{"compound": "neutral hydrolysis of the Hf–N bond of Hf(OH)₃-NH₂ (a model cluster for the oxidized hafnium nitride surface) in water", "system": "3 extra explicit H2O, pure water, hydrolysis reaction", "method": "ωB97M-V/C-PCM//B3LYP-D4", "remark": "this method missed its lab check; the metal has fewer neighbors than in many solids, so may react far more easily than its film; the metal may hold too few waters; ωB97M-V's barriers on metals are below measured ones", "ΔG‡(25 °C, largest rise from reactants or any earlier minimum) [kJ mol⁻¹]": 62.0, "log10 of the Eyring rate constant per bond (s⁻¹) in pure water at 25 °C": 1.9}
{"compound": "wurtzite-type AlN", "system": "(0001) epitaxial film, in-plane biaxial strain 0%", "method": "r2SCAN+rVV10", "remark": "not checked against measurements", "open-circuit LA velocity along c, vL^D [km s⁻¹]": 11.21}
{"compound": "bare TiN(100)", "system": "reaction [C4H12NSi]* + Mo(NMe2)4 → NMe2* + [C4H12NSi]Mo(NMe2)3* (Mo(NMe2)4 = tetrakis(dimethylamido)molybdenum) at a full inhibitor layer of bis(dimethylamino)dimethylsilane (bound by SiMe2(NMe2)2 → SiC4H12N* + C2H6N*; 1.1 per nm²), 1.78 nm² cell", "method": "rev-vdW-DF2//r2SCAN+rVV10", "remark": "not checked against measurements; its electronic state is in doubt", "adsorbed-product state energy with respect to the isolated reactants [eV]": 1.10}
{"compound": "the gas-phase ligand exchange RhF6 + AlCl3 → RhClF5 + AlCl2F", "method": "PW6B95-D3(BJ)//ωB97X-D3(BJ)", "remark": "not checked against measurements", "ΔrH(298 K) [kJ mol⁻¹]": -70.8}
{"compound": "quartz (silica)", "space_group": "P3₂21", "system": "Ge–vacancy complex (Ge_Si–Vac_O), charge 0, atom: Si with 3 O at 1.60 to 1.62 Å and 1 Ge at 2.45 Å, 1.4 Å from the defect", "method": "DFT (r2SCAN)", "net Bader charge on Si in the ground state [e]": 2.77, "Si Bader charge variation ΔQ with respect to the perfect lattice [e]": -0.49}
{"compound": "molybdenum mononitride", "space_group": "Pnma", "system": "tungsten impurity atoms dissolved, rich limits from the elemental reference phases or the onset of spontaneous vacancy formation, neglecting secondary compound phases", "method": "RPBE on r2SCAN geometries", "remark": "not checked against measurements; the perfect host can distort, which makes this less sure; this route is in doubt", "equilibrium activation energy for diffusion by the interstitial mechanism, relative to its most stable site (Mo-rich limit) [eV]": 10.22, "equilibrium activation energy for diffusion by the interstitial mechanism, relative to its most stable site (N-rich limit) [eV]": 10.66}
{"compound": "the reaction C2H2* → 2 CH* on Rh(211)", "method": "harmonic transition-state theory on optB88-vdW//rev-vdW-DF2", "remark": "the same calculation in rev-vdW-DF2 missed its lab check on barriers; a much lower path may exist", "log₁₀ of the forward rate constant kf (s⁻¹) at 200 °C": 0.6, "log₁₀ of the forward rate constant kf (s⁻¹) at 300 °C": 2.8, "log₁₀ of the forward rate constant kf (s⁻¹) at 400 °C": 4.3, "log10(k_rev/s⁻¹) at 300 °C, per site at unit coverages": 0.4, "log₁₀ of the surface reaction probability per collision from the gas phase at 300 °C": 0.0}
{"compound": "H₃O⁺-promoted Si–O hydrolysis of the PSG cluster model Si(OH)₃-OPO(OH)₂ in water", "system": "3 additional explicit water molecules, 1 M etchant, associative mechanism", "method": "ωB97M-V/SMD//B3LYP-D4", "remark": "this method missed its lab check; probably too high, as the hydronium must stay beside the bond", "ΔE‡_elec(gas) contribution to ΔG‡ (25 °C) [kJ mol⁻¹]": -64.4, "contribution of implicit solvation to the free energy of activation at 25 °C [kJ mol⁻¹]": 44.2, "ΔZPE‡ at 25 °C [kJ mol⁻¹]": 15.6, "thermal enthalpy contribution to ΔG‡ at 25 °C [kJ mol⁻¹]": -9.6, "activation entropy term −TΔS‡ at 25 °C [kJ mol⁻¹]": 73.4}
{"compound": "amorphous In-Zn oxide (In:Zn = 1:3)", "system": "O atom (neighbours Zn at 1.92 Å (which has 3 O), Zn at 2.05 Å (4 O), Zn at 2.06 Å (4 O), In at 2.18 Å (5 O); 2.78 Å from the defect) at an O vacancy (charge +2; the missing O was bonded to 4 Zn; nearest metals Zn at 2.4 Å, Zn at 2.5 Å, Zn at 2.5 Å, Zn at 2.6 Å and Zn at 2.8 Å)", "method": "DFT (r2SCAN)", "remark": "such values missed their lab check; a learned potential made the glass", "¹⁷O quadrupole coupling constant (C_Q) [MHz]": -2.20, "EFG asymmetry parameter η": 0.34}
{"compound": "substitutional zirconium on the chlorine sublattice of an unsupported β-ZrNCl monolayer", "method": "hybrid DFT (HSE06)", "remark": "such sites, shapes and spins missed their lab check", "net spin polarization N_↑ − N_↓ in the +2 charge state [Bohr magnetons]": 1}
{"compound": "HF-induced Si–H bond breaking in the SiGe model cluster Si(GeH₃)(SiH₃)₂–H in water", "system": "3 additional explicit water molecules, 1 M etchant, associative mechanism", "method": "ωB97M-V/C-PCM//B3LYP-D4", "remark": "this method missed its lab check; in ωB97M-V/SMD it lies below a neighboring minimum, so is no barrier from that side", "ΔG‡(TS1) relative to separated reactants (Si–F formation + 2 H transfers, 25 °C) [kJ mol⁻¹]": 89.2}
{"compound": "the aqueous equilibrium HS⁻ ⇌ S²⁻ + H⁺", "system": "ligand, in any protonation state: sulfide", "method": "ωB97M-V/SMD//B3LYP-D4 with 12 explicit outer waters", "remark": "the method's mean absolute error on like measurements is 1.1 log units", "pKa (25 °C)": 21.0, "standard reaction Gibbs energy at 25 °C [kJ mol⁻¹]": 119.7}
{"compound": "gas-phase reaction Ge(OtBu)2 → Ge(OH)(OtBu) + Me2C=CH2", "method": "ωB97M(2)//PBE0-D3(BJ)", "remark": "not checked against measurements", "ΔH_rxn at 298 K [kJ mol⁻¹]": 58.6}
{"compound": "aqueous cleavage of the Si-B bond of SiH2(OH)-BH3⁻ (a cluster model of boron-doped silicon) by water", "system": "in neat water with 3 additional explicit waters, direct route without adduct formation", "method": "PBE0-D3(BJ)/SMD//B3LYP-D4", "remark": "this method missed its lab check; the change with temperature is unreliable", "log10 of the Eyring rate constant per bond (s⁻¹) in pure water at 80 °C": -7.6, "log10 of the Eyring rate constant per bond (s⁻¹) in pure water at 160 °C": -5.3}
{"compound": "MoF6 adsorbed on Si-terminated tetragonal MoSi2(112) precovered with 19.4 Mo per nm²", "system": "1.24 nm² cell", "method": "RPBE//rev-vdW-DF2", "remark": "the same calculation in rev-vdW-DF2 missed its lab check on clean surfaces; the surface itself rearranges; the layer rearranges into a lower form than its reference; an adsorbed state may be short-lived; a ligand has nearly left the adsorbed molecule; it binds differently on the clean surface", "adsorption energy difference from the bare surface (positive if weaker) [eV]": -2.07}
{"compound": "gas-phase reaction Se(vinyl)Cl → SeCl + vinyl", "method": "a collision-limit estimate on ωB97M(2)//PBE0-D3(BJ)", "remark": "not checked against measurements", "log10 of the upper limit to the high-pressure-limit rate constant (s⁻¹) at 200 °C": -15.4, "log10 of the upper limit to the high-pressure-limit rate constant (s⁻¹) at 300 °C": -9.5, "log10 of the upper limit to the high-pressure-limit rate constant (s⁻¹) at 400 °C": -5.4}